DFT results

Task: estimate the r2SCAN+rVV10 result for the reaction HfCp(NMe2)3 → Hf(C5H5)(NMe2)2* + NMe2* (HfCp(NMe2)3 = (cyclopentadienyl)tris(dimethylamido)hafnium) at a full inhibitor layer of butyl(dimethylamino)dimethylsilane (bound by SiMe2(nBu)(NMe2) → SiC8H20N* + ½ H2; 1.3 per nm²) on bare Cu(111) slab (1.48 nm² cell) (remark: the inhibitors move aside, over an unknown barrier).
Answer: reacting Hf-N distance at the transition state 3.01 Å, reacting Hf-Cu distance at the transition state 3.12 Å and reacting N-Cu distance at the transition state 2.36 Å

Q: What does r2SCAN+rVV10 give for the reaction Hf(NMe2)4 → Hf(NMe2)3* + NMe2* (Hf(NMe2)4 = tetrakis(dimethylamido)hafnium) at a full inhibitor layer of thiophene (bound by thiophene → C4H4S*; 2.7 per nm²) on bare W(110) (1.48 nm² cell)?
A: The reacting Hf-N distance at the transition state is 3.07 Å and the reacting N-W distance at the transition state is 2.11 Å.